Simulation summary

## NiAs-type CrSb, (101̄0) face, slab thickness = 6.8 Å
r2SCAN+rVV10 results
density of states within about 0.2 eV of the Fermi level: 0.369 states/eV per atom
spin polarisation near the Fermi level: 67.34 %
largest spin moment on one atom: 3.372 μB

## MoSi2, (100) film, about 8 Å thick
DFT-PBEsol results
density of states within about 0.2 eV of the Fermi level: 0.575 states/eV per atom

## titanium molybdenum silicide (TiMo₂Si₆) (C222, No. 21), (001) face, slab thickness = 19.5 Å
DFT (LDA) results
density of states within about 0.2 eV of the Fermi level: 0.439 states/eV per atom

## Nb, (001) slab, film thickness ~10 Å
DFT (LDA) results
density of states within about 0.2 eV of the Fermi level: 1.053 states/eV per atom

## ZrGa3 (I4/mmm), (100) surface, 9.7 Å film
DFT (LDA) results
density of states within about 0.2 eV of the Fermi level: 0.601 states/eV per atom

## HfTiS₂Se₂ (Pm, No. 6)
rev-vdW-DF2 results
remark: doubtful
density of states within about 0.2 eV of the Fermi level: 0.128 states/eV per atom

## cobalt manganese phosphide (CoMnP₂) (Pmn2₁, No. 31), (010) face, slab thickness = 15.3 Å
DFT-PBEsol results
remark: doubtful
density of states within about 0.2 eV of the Fermi level: 0.651 states/eV per atom

## tantalum tungsten nitride (TaWN₂) (Imm2, No. 44), (100) face, slab thickness = 8.7 Å
DFT-r2SCAN results
density of states within about 0.2 eV of the Fermi level: 0.317 states/eV per atom

## 1T-TiSe₂ (P3̄m1, No. 164)
PBE+D3(BJ) results
density of states within about 0.2 eV of the Fermi level: 0.311 states/eV per atom
mean Fermi velocity: 4.184 10⁵ m/s

## FeB-type TiSi
PW91 results
density of states within about 0.2 eV of the Fermi level: 0.300 states/eV per atom

## TiHfCN (R3m, No. 160)
DFT-PBEsol results
density of states within about 0.2 eV of the Fermi level: 0.294 states/eV per atom
mean Fermi velocity: 6.726 10⁵ m/s

## tantalum titanium selenide (TaTi₂Se₆) (C2/m, No. 12)
rev-vdW-DF2 results
density of states within about 0.2 eV of the Fermi level: 0.452 states/eV per atom

## RhCo (P-6m2)
DFT-PBE results
density of states within about 0.2 eV of the Fermi level: 1.098 states/eV per atom
mean Fermi velocity: 3.589 10⁵ m/s
spin polarisation near the Fermi level: -22.17 %
largest spin moment on one atom: 1.994 μB

## barium nickel sulfide (BaNiS₂) (P4/nmm, No. 129), (100) face, slab thickness = 4.3 Å
DFT-PBE results
remark: doubtful
density of states within about 0.2 eV of the Fermi level: 1.046 states/eV per atom

## B2 MgLa, (110) face, slab thickness = 11.2 Å
DFT-PBE results
density of states within about 0.2 eV of the Fermi level: 1.150 states/eV per atom

## ScCd₃ intermetallic (P6₃/mmc, No. 194), (0001) face, slab thickness = 12.0 Å
DFT-PBEsol results
density of states within about 0.2 eV of the Fermi level: 0.544 states/eV per atom

## scandium niobium indium carbide (ScNbInC) (P6₃mc, No. 186), (101̄0) face, slab thickness = 5.6 Å
DFT-PBEsol results
density of states within about 0.2 eV of the Fermi level: 0.822 states/eV per atom

## bcc Fe, (001) face, slab thickness = 8.5 Å
DFT-PBEsol results
density of states within about 0.2 eV of the Fermi level: 1.218 states/eV per atom
spin polarisation near the Fermi level: -33.49 %
largest spin moment on one atom: 2.958 μB

## Bi, (0001) slab, thickness ~8 Å, Sn replacing the outermost Bi atoms
WC results
density of states within about 0.2 eV of the Fermi level: 0.786 states/eV per atom

## WMo intermetallic (Imma, No. 74), (001) face, slab thickness = 4.4 Å
LDA (VWN) results
density of states within about 0.2 eV of the Fermi level: 0.863 states/eV per atom

## titanium tantalum cobalt silicide (TiTaCo₂Si₂) (Pmn2₁, No. 31), (100) face, slab thickness = 5.5 Å
DFT-PBEsol results
density of states within about 0.2 eV of the Fermi level: 0.907 states/eV per atom

## B2 MgSc (Pm3̄m, No. 221), (110) face, slab thickness = 15.1 Å
DFT-r2SCAN results
density of states within about 0.2 eV of the Fermi level: 1.296 states/eV per atom

## Ni₂Cu₃ intermetallic (C2/m, No. 12)
DFT (LDA) results
density of states within about 0.2 eV of the Fermi level: 0.806 states/eV per atom

## B1 CdO, (001) face, slab thickness = 14.1 Å
WC results
density of states within about 0.2 eV of the Fermi level: 0.058 states/eV per atom